DFT results

With DD-RSH-CAM, we obtain for Fe_i in cubic boron arsenide (space group F-43m, No. 216) (remark: a lower state may be missing; a charge may not be stable; this method missed its lab check) a highest stable charge of 2 e.